DFT results

AlAsGaSb (R3m) by DFT-PBEsol => hole effective mass (harmonic mean over directions) 0.110 mₑ
MgO$_{3}$Si (R32), uniaxially strained by +1.2% along [1-100] by DFT-PBE (remark: doubtful) => hole effective mass (harmonic mean over directions) 2.622 mₑ
In5AlP6 (Cm), +3% uniaxial strain along [001] by RPBE => hole effective mass (harmonic mean over directions) 0.183 mₑ
AgBr (silver bromide) (F-43m), +1.5% equibiaxial strain in (001), other strain components zero by GFN1-xTB (tight binding) => hole effective mass (harmonic mean over directions) 1.248 mₑ, strain energy E$_{s}$ 3.334 meV/atom, avg. in-plane stress (+ = tension) 1.095 GPa; vs measured: unstrained AgBr (Fm-3m): hole mass = 1.1 m_e
Cs2Sn2Cl3I3 (P-4m2) by DFT-PBEsol (remark: doubtful: the gap is so narrow that the bands may be inverted) => hole effective mass (harmonic mean over directions) 0.031 mₑ
Ba$_{2}$ZrPbO$_{6}$ (barium zirconium lead oxide) (P4/mmm), uniaxially strained by +1.5% along [001] by DFT-PBEsol (remark: doubtful) => hole effective mass (harmonic mean over directions) 0.854 mₑ
ordered Sc$_{0.5}$In$_{0.5}$N (Pmn2$_{1}$) by DFT (r2SCAN) (remark: doubtful) => hole effective mass (harmonic mean over directions) 1.085 mₑ
ordered In$_{0.2}$Ga$_{0.8}$P (Imm2), uniaxially strained by +3% along [100] by WC => hole effective mass (harmonic mean over directions) 0.167 mₑ
LiBeAs (lithium beryllium arsenide) (P4/nmm), uniaxially strained by -2% along [100] by DFT (LDA) => hole effective mass (harmonic mean over directions) 0.286 mₑ, strain energy E$_{s}$ 3.044 meV/atom, stress along the uniaxial loading direction (positive for tension) -3.482 GPa
rutile GeO$_{2}$ (P4$_{2}$/mnm), at 12 GPa by DFT (r2SCAN) => hole effective mass (harmonic mean over directions) 1.254 mₑ
CdInGaSe$_{4}$ (cadmium indium gallium selenide) (I-4), biaxial ε$_{∥}$ = -4.5%, (110) plane by GLLB-SC => hole effective mass (harmonic mean over directions) 0.303 mₑ
BaPbSn$_{2}$O$_{6}$ (barium lead tin oxide) (P4/mmm), +1% [001] uniaxial strain, lateral dimensions fixed by DFT-PBE (remark: doubtful) => hole effective mass (harmonic mean over directions) 1.486 mₑ
Sc$_{2}$O$_{3}$ (scandium oxide) (R-3c), at 2 GPa by DFT-PBEsol (remark: doubtful) => hole effective mass (harmonic mean over directions) 1.328 mₑ
AsBGa$_{2}$N$_{4}$ (Pm) by DFT-PBE => hole effective mass (harmonic mean over directions) 0.886 mₑ
GeSi3O8 (Cmmm), +1.6% biaxial strain in the (001) plane by rev-vdW-DF2 => hole effective mass (harmonic mean over directions) 1.391 mₑ
CaHfO$_{6}$PbTi (P-42$_{1}$m) by SCAN => hole effective mass (harmonic mean over directions) 1.518 mₑ